formula  space group  case  theory  remark  result
As6 Pt4 Sr1  C2/c  holes  r2SCAN+SOC  The undoped crystal's own electrons and holes change the coefficient by 10 μV/K or more up to 10¹⁹ per cm³ at 600 K and up to 10²⁰ at 900 K, and the second set's often at heavier doping and lower temperature too. Those values, of which some even have their sign reversed, hang on the gap, and on giving electrons and holes the same relaxation time. r2SCAN usually makes a gap too narrow. HSE06 gives these bands a gap of 0.49 eV  highest power factor over relaxation time (300 K) 16 ×10¹⁰ W/(m K² s); highest power factor over relaxation time (600 K) 34 ×10¹⁰ W/(m K² s); highest power factor over relaxation time (900 K) 43 ×10¹⁰ W/(m K² s)
ilmenite-type MnVO3  P-1  -  r2SCAN+U  -  rms displacement along one axis at 0 K (Mn) 0.043 Å; rms displacement along one axis at 0 K (V) 0.038 Å; rms displacement along one axis at 0 K (O) 0.055 Å
Ag3SiF7  Cm  -  r2SCAN  has imaginary modes  most imaginary phonon frequency -17 cm-1; highest phonon frequency 787 cm-1; highest longitudinal phonon frequency at gamma 787 cm-1
Mo1 O6 Si1 V2  P1  at 600 kelvin  r2SCAN+U  -  frequency below which heat is carried (50%) 91 cm-1; frequency below which heat is carried (90%) 178 cm-1
Mg2 N2 Zn1  C2/m  electrons  r2SCAN+SOC  The undoped crystal's own electrons and holes change the coefficient by 10 μV/K or more up to 10¹⁸ per cm³ at 900 K, and the second set's often at heavier doping and lower temperature too. Those values hang on the gap, and on giving electrons and holes the same relaxation time. r2SCAN usually makes a gap too narrow. HSE06 gives these bands a gap of 1.71 eV  Seebeck coefficient at 300 K (doping 1e+18 per cm³) -303 μV/K; Seebeck coefficient at 300 K (doping 1e+19 per cm³) -129 μV/K; Seebeck coefficient at 300 K (doping 1e+20 per cm³) -35 μV/K
Sc1 Se8 Y6  Fm-3m  -  r2SCAN  -  superconducting gap 0.057 meV; London penetration depth 56 nm; coherence length 1700 nm; Sommerfeld coefficient with phonon enhancement 20 mJ/(K² mol of formula units); states of both spins at Fermi level 0.39 per eV per atom; plasma energy 4.2 eV
SrMgSF2  P4mm  -  r2SCAN  signs depend on the cell's orientation  piezoelectric stress coefficient (e15) -0.11 C/m²; piezoelectric stress coefficient (e31) -0.23 C/m²; piezoelectric stress coefficient (e33) 1.14 C/m²
C3 Si16 U20  P6/mmm  -  r2SCAN  -  net spin moment (with spin-orbit coupling) 29.97 μB per formula unit
Ge1 Mg1 Se2  P-3m1  electrons  r2SCAN+SOC  -  Seebeck coefficient at 600 K (doping 1e+18 per cm³) -490 μV/K; Seebeck coefficient at 600 K (doping 1e+19 per cm³) -313 μV/K; Seebeck coefficient at 600 K (doping 1e+20 per cm³) -193 μV/K; Seebeck coefficient at 600 K (doping 1e+21 per cm³) -94 μV/K
Sr2Ca2SbAsO  I4mm  -  r2SCAN+rVV10  without LO-TO splitting  highest zone-center phonon 341 cm-1
O6 S1 Sb2  P2_12_12  -  r2SCAN+rVV10 and r2SCAN  -  largest shear thickness coupling k2 2.6 %; largest clamped film e31f 0.27 C/m²; largest harvesting figure 1.3 GPa
zircon-type EuCrO4  -  -  r2SCAN  -  formation energy -2.62 eV/atom
Au2 Ba1 S2  I4_1/amd  electrons  HSE06+SOC  -  Seebeck coefficient at 300 K (doping 1e+18 per cm³) -470 μV/K; Seebeck coefficient at 300 K (doping 1e+19 per cm³) -274 μV/K; Seebeck coefficient at 300 K (doping 1e+20 per cm³) -104 μV/K; Seebeck coefficient at 300 K (doping 1e+21 per cm³) -31 μV/K
Mg7SiN6  Ibam  -  r2SCAN  -  energy above hull 83 meV/atom; cohesive energy 4.21 eV/atom; density 2.96 g/cm³
brannerite cadmium metavanadate  -  -  r2SCAN  -  isochoric specific heat at 298 K 0.533 J/(g K)
Ag1 As1 O5 Sn1  C2/c  -  r2SCAN  -  electronic permittivity 3.84; ionic permittivity 6.32; refractive index 1.96; birefringence 0.050; reflectance below the gap 0.105; electronic polarisability 12.2 Å³ per formula unit